DFT results

PBE+D3(BJ) predicts that BrNbP [#187] (remark: doubtful) has a density of states within about 0.2 eV of the Fermi level of 0.399 states/eV per atom.